DFT results

At the HISS+SOC level, Ca2RbKAsSb in P4mm, no. 99 shows a computed smallest valence-to-conduction band gap at the same k-point of 2.108 eV. At the SevenNet-0 (machine-learned potential) level, Mn2LaGeSi in I4mm, no. 107 shows a bulk elastic modulus of 95 GPa. At the r²SCAN level, SnCo4Zr in F-43m, no. 216 shows a density of 8.860 g/cm3, an average nearest-neighbor distance of 2.575 Å, a lattice parameter along the a axis of 6.939 Å and an avg. NN distance at the Co site (6 neighbors) of 2.453 Å. At the HSE06 level, Si5Sn in P3m1 shows an elastic stiffness coefficient c13 of 38.05 GPa, an elastic stiffness coefficient c33 of 182.5 GPa, an elastic stiffness coefficient c44 of 51.40 GPa, a Hill-averaged Poisson ratio of 0.222, a HV (empirical estimate) of 8.686 GPa and a polycrystalline longitudinal sound velocity of 7.069 km/s. According to HSE06, CuIn2AsSe2 in I-4m2 has a computed smallest valence-to-conduction band gap at the same k-point of 0.522 eV. According to r²SCAN, Ga5AlP4Bi2 in Pmm2, no. 25 (remark: without LO-TO splitting) has a highest-frequency Γ mode without LO–TO splitting of 403 1/cm. At the HSE06 level, Cu3Cr in Fm-3m, no. 225 (remark: not the ground state) shows an atomic volume of 13.2 Å³ per atom. According to DD-RSH-CAM, wurtzite BeS ((0001) plane strained biaxially by +2%, remaining dimensions unchanged) has a computed Eg of 5.45 eV. As measured, unstrained BeS (F-43m) has a band gap of 5.5 eV. At the HSE06 level, WSiO4 in I41md, no. 109 shows an atomic volume of 9.3 Å³ per atom. At the PET-MAD-S 1.6 (machine-learned potential) level, AuMoHf2 in P4/mmm, no. 123 shows an elastic stiffness coefficient c44 of 61.90 GPa, a Hill-averaged Poisson ratio of 0.322, a polycrystalline longitudinal sound velocity of 3.855 km/s, a speed of sound (shear waves, polycrystal) of 1.975 km/s and a Debye temperature ΘD from the average sound velocity of 248.0 K. At the r²SCAN level, Zn3MgS2Te2 in R3m, no. 160 shows a hole effective mass (harmonic mean over directions) of 0.310 mₑ. According to GGA-PBEsol, Sn5Ge3 in P1 has a density of 6.342 g/cm3, an average nearest-neighbor distance of 2.638 Å, a lattice parameter along the a axis of 6.292 Å, a unit cell dimension b of 6.579 Å, a c-axis length of 6.582 Å and an avg. NN distance at the Sn site (4 neighbors) of 2.799 Å.